Zn5CdSTe3Se2 (#8) | DFT-PBEsol | electron effective mass m*: 0.09 m_0
RbCsSbF5 (#38), -1.6% biaxial strain in the (100) plane | DSH | theoretical energy band gap: 8.56 eV
MnCd2I5Cl (#8) | DFT-HSE06 | theoretical energy band gap: 3.04 eV
Ir7Co (#225) | DFT-HSE06 (remark: without LO-TO splitting) | maximum zone-center phonon frequency (no LO-TO splitting): 224 cm^-1
PbSi7C2Ge6 (#44), +0.8% uniaxial strain along [001] | MACE-MPA-0 (machine-learned potential) | frequency of the lowest Γ-point optical mode (negative values denote imaginary frequencies): 35.21 cm^-1
Ti3S (#167) | MS1 | V/N: 17.1 Å³ per atom
Zn5S2Se3 (#44), +1.2% uniaxial strain along [010] | DFT-r2SCAN | V/N: 21.5 Å³ per atom
AlB3N4 (#8), +0.8% uniaxial strain along [100] | rev-vdW-DF2 | theoretical Eg^dir: 3.060 eV
Bi2Ru3Ti2 (#160) | DFT-HSE06 | theoretical Eg^dir: 0.938 eV
Al2NiCu2Zr3Mg (#38) | DFT-PBEsol (remark: without LO-TO splitting) | maximum zone-center phonon frequency (no LO-TO splitting): 361 cm^-1
SnCsBr3 (#140), on the lattice of CsPbBr3 | HISS | theoretical Eg^dir: 1.383 eV
Bi2GaIn (#122) | PBEsol+D3(BJ) | theoretical energy band gap: 0.00 eV
SnIn2ZnN4 (#82), +2.25% shear strain between [100] and [001] | DFT-PBEsol | E_strained − E_unstrained: 1.981 meV atom⁻¹ | shear stress σs: 1.970 GPa
NbRuIrCo (Pmmm) | HSEsol | frequency of the lowest Γ-point optical mode (negative values denote imaginary frequencies): 155.0 cm^-1
InZnZrHf (#139) | DFT-HSE06 (remark: without LO-TO splitting) | maximum zone-center phonon frequency (no LO-TO splitting): 205 cm^-1
TiTeHBr (R3m), on the lattice of ZrTeHBr | r2SCAN+D3(BJ) | avg. NN distance rNN: 2.444 Å | mean distance between the titanium site and the 3 closest atoms: 2.121 Å
LiLuPtSn (F-43m) | DFT-PBEsol | hole effective mass (harmonic mean over directions): 0.243 m_0 | G_Hill: 60.24 GPa | Hill Young's modulus EH: 152.9 GPa | elastic stiffness c11: 158.3 GPa | elastic stiffness c12: 86.60 GPa
CaMgIn2 (Fm-3m) | SevenNet-0 (machine-learned potential) | longitudinal wave speed cL in a polycrystal: 2.974 km s⁻¹ | transverse elastic wave velocity in the polycrystal: 0.988 km s⁻¹ | Debye temperature (elastic): 112.9 K
Zn4SSeTe2 (#156) | DFT-HSE06 | V/N: 25.2 Å³ per atom
W3Ta2Ti (#10) | r2SCAN+SOC | theoretical energy band gap: 0.00 eV
V3S2 (I4/mmm), at 3 GPa | r2SCAN+D3(BJ) | V/N: 13.7 Å³ per atom
RhZrHf4 (#123) | PBEsol+DMFT | largest long-lived d-shell local moment in the paramagnetic state: 0.058 μ_B | highest instantaneous on-site magnetic moment of the d electrons: 1.225 μ_B | effective mass enhancement: 1.012
sudovikovite (PtSe2), +0.75% shear strain between [11-20] and [0001] | HSE06+D3(BJ) (remark: doubtful: it relaxed to a cell whose proportions differ from the given one's by over 8%) | theoretical energy band gap: 0.00 eV; vs lab value: PtSe2 (1T, P-3m1): band gap 0.62 eV (film, bilayer, scanning tunneling spectroscopy)
Ru2Mg2O8ClF (#8) | DFT-PBEsol | DOS near EF (about ±0.4 eV): 0.502 states/eV per atom | spin polarization around the Fermi energy: 40.89 % | ω_max(Γ) of the simulation cell: 922.8 cm^-1 | max. atomic spin moment ms: 0.405 μ_B
Ta2MoZn (P4/mmm) | DFT-PBEsol | theoretical energy band gap: 0.00 eV
TiNbNi2Zn2 (P-3m1), at 5 GPa | DFT-HSE06 | theoretical energy band gap: 0.00 eV
Al5P2As2Bi (R3m) | optB88-vdW | frequency of the lowest Γ-point optical mode (negative values denote imaginary frequencies): 36.76 cm^-1
IrCa2Si (#38) | DFT-r2SCAN | V/N: 24.1 Å³ per atom
Cu6NiRh (#123) | DFT (LDA) (remark: doubtful: it includes the strain energy of another functional's geometry) | ΔEf: 0.06 eV per atom
Sr2NiZnN (P4/mmm) | DFT-r2SCAN | length of lattice vector a: 5.420 Å | c lattice constant: 3.578 Å | crystal density: 4.949 g/cc | avg. NN distance rNN: 2.449 Å | average distance between Ni and its 2 nearest neighbours: 1.789 Å
Nb4B2SnTe (#187), +1.2% uniaxial strain along [11-20] | DFT-PBEsol (remark: without LO-TO splitting) | maximum zone-center phonon frequency (no LO-TO splitting): 637 cm^-1
ScAs3S6 (#160), on the lattice of ScAs3Se6 | rVV10 | theoretical energy band gap: 0.54 eV